DFT results

Ge3Si in R3m, +2% biaxial strain in the (0001) plane, other dimensions held by MACE-MPA-0 (machine-learned potential) -> E_strained − E_unstrained 9.891 meV/atom, average of the two in-plane principal stresses (tension taken as positive) 3.334 GPa
Ag2KFrTe2 in No. 164 by HSE06 -> wavenumber of the lowest-lying optical phonon at the Brillouin zone centre (negative if imaginary) 33.86 1/cm
ScCo3B in Pm-3m by LDA -> total magnetic moment per atom 0.15 Bohr magnetons per atom
ordered PtSi0.75Ge0.25 in No. 6, -2% [001] uniaxial strain by HISS+SOC -> average volume per atom 14.9 Å³/atom